First-principles data

GdAlH6 (R-3m) was studied in PBEsol+SOC, where its hole mass (harmonic mean over directions) equals 0.323 m_e, its largest spin moment on one atom equals 6.723 μB and its largest orbital moment on one atom, in size equals 0.029 μB. Within r2SCAN-L, CS2 (carbon bisulfide) (Cmce) is found to have a hole mass (harmonic mean over directions) of 1.827 m_e and a median energy of the optical transitions of 4.188 eV. Within rVV10, PbH3BrClF (Pnma) (same cell size and shape as SnH3BrClF) is found to have a hole mass (harmonic mean over directions) of 2.499 m_e. Within PBEsol, Ca4MgSe5 (R-3m) is found to have a hole mass (harmonic mean over directions) of 0.416 m_e. WO3 (tungstia) (P-421m) was studied in r2SCAN (remark: doubtful), where its hole mass (harmonic mean over directions) equals 1.662 m_e. Within r2SCAN, NaCl3 (sodium trichloride) (R-3m) (under uniaxial strain of +0.5% in the [1-100] direction) (remark: doubtful: the cells may differ in a second way, such as a distortion that only some of them made, so their differences needn't come from the stated change) is found to have a hole mass (harmonic mean over directions) of 2.416 m_e, an energy relative to the unstrained cell of -0.519 meV/atom and a uniaxial stress, positive in tension of 0.222 GPa. Within PBEsol, Ni3ZnO7 (R-3) ((0001) biaxial strain, ε_∥ = +2%, ε_⊥ = 0) (remark: doubtful) is found to have a hole mass (harmonic mean over directions) of 5.332 m_e. C9H6AuClN3PS3 (P-1) (external pressure of 4 GPa) was studied in BLYP+D3(BJ), where its hole mass (harmonic mean over directions) equals 1.705 m_e. Within HSE06+D3(BJ), C16H6F4N2O2 (P21/c) (external pressure of 2 GPa) (remark: doubtful) is found to have a hole mass (harmonic mean over directions) of 4.408 m_e. C13H10N4O5 (C2) was studied in r2SCAN+D3(BJ)-ATM (remark: doubtful), where its hole mass (harmonic mean over directions) equals 3.791 m_e. Within r2SCAN, ordered Ga0.4Al0.6P (R3m) (under uniaxial strain of +2.4% in the [11-20] direction) is found to have a hole mass (harmonic mean over directions) of 0.306 m_e, an energy relative to the unstrained cell of 4.905 meV/atom and a uniaxial stress, positive in tension of 3.222 GPa. Within r2SCAN+D3(BJ), C2HCl5 (Pnma) (at 1.5 GPa) is found to have a hole mass (harmonic mean over directions) of 2.714 m_e. Within r2SCAN, HfSiO4 (hafnium(IV) silicate) (Cmmm) ((010) biaxial strain, ε_∥ = +2.4%, ε_⊥ = 0) is found to have a hole mass (harmonic mean over directions) of 1.654 m_e and a mean in-plane stress, positive in tension of 17.49 GPa. In3Al3P4As2 (P3m1) ((0001) in-plane biaxial strain of +3%) was studied in r2SCAN, where its hole mass (harmonic mean over directions) equals 0.268 m_e, its energy relative to the unstrained cell equals 20.19 meV/atom and its mean in-plane stress, positive in tension equals 4.342 GPa. S (C2/c) (+3% shear strain between [010] and [001]) was studied in r2SCAN+D3(BJ), where its hole mass (harmonic mean over directions) equals 0.459 m_e, its energy relative to the unstrained cell equals 0.819 meV/atom and its shear stress equals 0.353 GPa. Within HSE06, Sn3Si3N8 (C2) (remark: doubtful) is found to have a hole mass (harmonic mean over directions) of 1.490 m_e.